DFT results

At the PBEsol on HSE06 bands+SOC level, trigonal InGa2P3 (indium gallium phosphide) (P3m1, No. 156) shows a one-third of the trace of the electron mobility tensor at 300 K of 2759 cm² V⁻¹ s⁻¹, a μ_n (⊥ c, T = 300 K) of 2870 cm² V⁻¹ s⁻¹, a μ_e along c at 300 K of 2537 cm² V⁻¹ s⁻¹, a μ_n (∥ strain plane, avg., 300 K) of 2870 cm² V⁻¹ s⁻¹, a μ_e at 300 K (⊥ strained plane) of 2537 cm² V⁻¹ s⁻¹ and an orientation-averaged mobility of holes at 300 K of 205.5 cm² V⁻¹ s⁻¹.
According to PBEsol on HSE06 bands+SOC, trigonal TiSn3C4 (titanium tin carbide) (P3m1, No. 156) has a one-third of the trace of the electron mobility tensor at 300 K of 158.5 cm² V⁻¹ s⁻¹, a μ_n (⊥ c, T = 300 K) of 235.6 cm² V⁻¹ s⁻¹, a μ_e along c at 300 K of 4.365 cm² V⁻¹ s⁻¹, an orientation-averaged mobility of holes at 300 K of 99.37 cm² V⁻¹ s⁻¹, a hole mobility perpendicular to the c axis at 300 K of 147.7 cm² V⁻¹ s⁻¹ and a 300 K hole mobility along the crystallographic c axis of 2.685 cm² V⁻¹ s⁻¹.
According to PBEsol on HSE06 bands+SOC, cubic potassium auride (Fm-3m, No. 225) has a one-third of the trace of the electron mobility tensor at 300 K of 64.40 cm² V⁻¹ s⁻¹.
According to PBEsol on HSE06 bands+SOC, rhombohedral CsScS2 (cesium scandium sulfide) (R-3m, No. 166) has a one-third of the trace of the electron mobility tensor at 300 K of 45.87 cm² V⁻¹ s⁻¹, a μ_n (⊥ c, T = 300 K) of 50.34 cm² V⁻¹ s⁻¹ and a μ_e along c at 300 K of 36.93 cm² V⁻¹ s⁻¹.